DFT results

TPSS predicts that a neutral Te_i center in Cd4ZnSe4Te (space group Cm, monoclinic) (30-site supercell, all Δμ = 0 relative to the elemental phases) (remark: doubtful: it includes the strain energy of another functional's geometry) has a defect formation energy of 1.96 eV.